Computed values

Si-CH3-terminated amorphous SiO2 (4.1 groups per nm²), Mo(CO)6 adsorbed, supercell area of 1.45 nm² by transition-state theory on optB88-vdW//r2SCAN+rVV10 (remark: not checked against measurements; one patch of a glass that a learned potential made; the slab may have a lower form) => Arrhenius activation energy of molecular desorption (250 °C) 0.59 eV, log10 of the rate constant of molecular desorption in s⁻¹ (150 °C) 9.7, log10 of the rate constant of molecular desorption in s⁻¹ (250 °C) 11.0, log10 of the rate constant of molecular desorption in s⁻¹ (350 °C) 11.9, log10 of the rate constant of molecular desorption in s⁻¹ (450 °C) 12.6
amorphous HfO2 with 6.7 OH per 100 Å² of surface, tetrakis(dimethylamido)hafnium adsorbed on a full inhibitor layer of (diethylamino)trimethylsilane (bound by SiMe3(NEt2) + H* → SiC3H9* + C4H11N; 2.5 per nm²), less one molecule per cell,, supercell area of 1.19 nm² by transition-state theory on rev-vdW-DF2//r2SCAN+rVV10 (remark: not checked against measurements; one patch of a glass that a learned potential made; with estimated vibrations) => Arrhenius activation energy of molecular desorption (250 °C) 0.79 eV, log10 of the rate constant of molecular desorption in s⁻¹ (150 °C) 9.7, log10 of the rate constant of molecular desorption in s⁻¹ (250 °C) 11.5, log10 of the rate constant of molecular desorption in s⁻¹ (350 °C) 12.7